Simulation summary

When BiInTe2 in R-3m is calculated with HSE06 with spin-orbit coupling, the bandgap calculated using HSE06 with SOC is 0.15 eV and the signed inversion gap at the HSE06 level (positive if normal, negative if inverted) is 0.63 eV.
When kesterite Ag2ZnSnTe4 is calculated with HSE06 with spin-orbit coupling, the bandgap calculated using HSE06 with SOC is 0.65 eV and the signed inversion gap at the HSE06 level (positive if normal, negative if inverted) is 0.65 eV.
When MAX-phase Ti2GaN is calculated with HSE06 with spin-orbit coupling, the bandgap calculated using HSE06 with SOC is 0.00 eV.
When Sb3Te2S in P-3m1, trigonal is calculated with HSE06 with spin-orbit coupling, the bandgap calculated using HSE06 with SOC is 0.09 eV and the signed inversion gap at the HSE06 level (positive if normal, negative if inverted) is -0.32 eV.